Computed values

crystal; symmetry; system; method; density of states within about 0.2 eV of the Fermi level [states/eV per atom]
(001) ScHfAg surface; Pnma, no. 62; 12.0 Å film; r2SCAN meta-GGA; 1.503
(10-10) MgZrAl surface; P-62m, no. 189; 20.4 Å film; DFT-LDA; 0.740